Calculated properties

Q: What does HSE06 hybrid DFT give for Pb substituting for As (PbAs) in lautite (CuAsS) (Pnma) (1 in 16)?
A: The density of states N(E) averaged over approximately E_F ± 0.4 eV is 0.120 states/eV per atom.

Task: estimate the r2SCAN meta-GGA result for Ni substituting for Al (NiAl) in ScAl2Si (P4/mmm) (1 in 16) (remark: doubtful: the cell may not be fully relaxed).
Answer: density of states N(E) averaged over approximately E_F ± 0.4 eV 0.408 states/eV per atom

Task: estimate the HSE06+D3(BJ) result for Ta substituting for Hf (TaHf) (next to 3 Se and 3 Te) in Hf3TiSe4Te4 (P3m1) (1 in 9).
Answer: density of states N(E) averaged over approximately E_F ± 0.4 eV 0.268 states/eV per atom

Q: What does r²SCAN+D3(BJ)-ATM give for Ti substituting for Y in YWO4 (C2/c) (1 in 4)?
A: The density of states N(E) averaged over approximately E_F ± 0.4 eV is 0.186 states/eV per atom, the degree of spin polarisation around E_F is 45.39 %, the total spin moment m_s of the cell is 2.999 μ_B and the maximum local spin moment is 0.885 μ_B.